r²SCAN on HSE06 geometries run on monoclinic hafnium dioxide (P21/c), substitutional gold impurity at the hafnium site (Au_Hf), charge state 0, total spin 1/2, approximate point group C1 (remark: this charge is never the stable one) finished: spin population summed over all Au atoms = 0.01 electrons, spin population summed over all Hf atoms = -0.03 electrons, spin population summed over all O atoms = 1.01 electrons
PBE0-D3(BJ)//ωB97X-D3(BJ) run on gas-phase dissociative electron attachment e⁻ + V(iPr)Cl3 → V(iPr)Cl2 + Cl⁻ (remark: not checked against measurements) finished: reaction threshold energy from thermochemistry at 0 K = -0.13 eV